Simulation summary

PBEsol on HSE06 geometries predicts that S on C's site next to interstitial F in 4H-SiC (space group P63mc) (4H polytype, charge 0, spin 1/2, on the hexagonal site of C, about Cs symmetry, nucleus: Si with 4 C at 1.88 to 1.92 Å, 5.79 Å from the atom with the most spin) (remark: probably depends on the cell's size; a mean over unlike nuclei or directions) has an atomic spin population (Voronoi partitioning) of 0.012 electrons.